Simulation summary

Within r2SCAN, Au3Pt2Mg4 in C2/m, No. 12 is found to have a Pt 5d PDOS at EF (states/eV/Pt atom) of 0.16 and an Au 5d PDOS at EF (states/eV/Au atom) of 0.048.

Fe in Cmcm, No. 63 was studied in r2SCAN, where its Fe 3d PDOS at EF (states/eV/Fe atom) equals 0.64.

Within r2SCAN, Ru4CrTi5 in P4/mmm, No. 123 is found to have a Ti 3d PDOS at EF (states/eV/Ti atom) of 0.41, a Cr 3d PDOS at EF (states/eV/Cr atom) of 0.88 and a Ru 4d PDOS at EF (states/eV/Ru atom) of 0.14.

Within r2SCAN, InCo3Sc4 in P4/mmm, No. 123 is found to have a Sc 3d PDOS at EF (states/eV/Sc atom) of 0.31, a Co 3d PDOS at EF (states/eV/Co atom) of 0.10, an In 5s PDOS at EF (states/eV/In atom) of 0.016 and an In 5p PDOS at EF (states/eV/In atom) of 0.23.

ZrIr2Ge in Cmcm, No. 63 was studied in r2SCAN, where its Ir 5d PDOS at EF (states/eV/Ir atom) equals 0.79, its Zr 4d PDOS at EF (states/eV/Zr atom) equals 0.46, its Ge 4s PDOS at EF (states/eV/Ge atom) equals 0.045 and its Ge 4p PDOS at EF (states/eV/Ge atom) equals 0.21.

Within r2SCAN, PtDyAs in P63/mmc, No. 194 is found to have a Dy 5d PDOS at EF (states/eV/Dy atom) of 0.34, a Pt 5d PDOS at EF (states/eV/Pt atom) of 0.081, an As 4s PDOS at EF (states/eV/As atom) of 0.010 and an As 4p PDOS at EF (states/eV/As atom) of 0.092.

Hf2Ga3Al3 in Pmmm was studied in r2SCAN, where its Hf 5d PDOS at EF (states/eV/Hf atom) equals 0.66, its Ga 4s PDOS at EF (states/eV/Ga atom) equals 0.094, its Ga 4p PDOS at EF (states/eV/Ga atom) equals 0.23 and its Al 3p PDOS at EF (states/eV/Al atom) equals 0.19.

Within r2SCAN, InZn3Pd2 in P6/mmm, No. 191 is found to have a Pd 4d PDOS at EF (states/eV/Pd atom) of 0.26, a Zn 3d PDOS at EF (states/eV/Zn atom) of 0.008, an In 5s PDOS at EF (states/eV/In atom) of 0.20 and an In 5p PDOS at EF (states/eV/In atom) of 0.55.